DFT results

HgS$_{4}$SnZn$_{2}$ (P$\bar{4}$2m, no. 111)
functional: DFT-PBEsol
electronic density of states near the Fermi level (within about 0.4 eV): 0.105 states/eV per atom
ω$_{max}$(Γ) of the simulation cell: 287.7 1/cm

AlB2-type TiB2 (P6/mmm), Zn substituting for Ti, 1 in 8
functional: r2SCAN+SOC
electronic density of states near the Fermi level (within about 0.4 eV): 0.162 states/eV per atom